Computed values

NbCaB4 (P6/mmm), (0001) facet by DFT-PBEsol => E_surf 1.8 J/m2
Cu2MgSr2 (Immm), (0 1 3) facet by r2SCAN+rVV10 => E_surf 0.7 J/m2
PtO (platinum(II) oxide) (P4_2/mmc), (2 1 0) facet by DFT-r2SCAN => E_surf 1.2 J/m2
CuAl2-type NiTa2 (I4/mcm), (3 1 2) facet, no spin by DFT-r2SCAN => E_surf 2.9 J/m2
NiCaF6 (R-3), (01-12) facet, no spin by DFT-r2SCAN => E_surf 0.4 J/m2
Cu8Mg4Ge4SbTe15 (Cm), (101) surface by DFT-r2SCAN => E_surf 0.4 J/m2
W5Nb3 (Im-3m), (3 1 0) facet by DFT-r2SCAN => E_surf 3.5 J/m2
CaFe2O4 (calcium ferrite) (Cmcm), (1 1 0) facet by r2SCAN+U+rVV10 => E_surf 1.3 J/m2
Ba2CuScO4 (P4/mmm), (101) surface by r2SCAN+rVV10 (remark: may be polar) => E_surf 1.1 J/m2
Sc2SiS (I41/amd), (001) surface by DFT-r2SCAN => E_surf 0.8 J/m2
Ru2ScSb (Fm-3m), (1 1 1) facet by r2SCAN+rVV10 => E_surf 2.6 J/m2
Mo3RbSe3 (P6_3/m), (11-20) facet by DFT-r2SCAN => E_surf 0.3 J/m2
AlHfCo2 (Fm-3m), (2 1 0) facet by DFT-r2SCAN => E_surf 2.7 J/m2
Zr5Sb3Se (P63/mcm), (10-12) surface by DFT-r2SCAN => E_surf 1.0 J/m2
RhCrTi2 (P4/mmm), (1 0 0) facet by DFT-r2SCAN => E_surf 2.5 J/m2
GaY2Se (P6_3/mmc), (10-12) facet by r2SCAN+rVV10 => E_surf 0.8 J/m2
MnHf2Si2 (P4/mbm), (2 2 1) facet by DFT-r2SCAN => E_surf 2.1 J/m2
β-Al3Dy, (02-27) facet by DFT-PBEsol => E_surf 1.4 J/m2
perovskite calcium ruthenium trioxide, (1 0 1) facet by DFT-r2SCAN => E_surf 1.4 J/m2
Zr3Zn2O (P4132), (310) surface by DFT-r2SCAN => E_surf 1.7 J/m2
PdNi7Si8 (P-1), (2 0 -1) facet, no spin by DFT-PBEsol => E_surf 1.9 J/m2
Pt2Mg5K (Immm), (0 1 3) facet by r2SCAN+rVV10 => E_surf 0.8 J/m2
Sn3CrAg8Te4S8 (Fmm2), (1 0 0) facet by r2SCAN+rVV10 (remark: perhaps lowered by a distortion) => E_surf 0.6 J/m2
Ta7BiO19 (P-6c2), (10-10) facet by DFT-r2SCAN => E_surf 1.1 J/m2